Q: What does r²SCAN on r²SCAN+rVV10 geometries give for a surface Mo atom (bonded to O and 10 Mo, and to F and Cl of the adsorbate; 1.1 Å below the adsorbate-free surface's top heavy atom; one of 2 alike) beside reacted ClF3 (split into Cl (on Mo) and 3 × F (on Mo)) on Mo(110)-(2×1)-O (θ = 1/2, 3-fold hollow sites) (coverage 0.89 per nm²) (remark: other products may be lower)?
A: The Bader atomic charge q(Mo) in the electronic ground state is 0.64 e, the Bader charge of Mo with the core hole (hole charge included) is 0.20 e and the range of initial-state Mo 3d5/2 core-level shifts among like atoms (max − min) is 0.07 eV.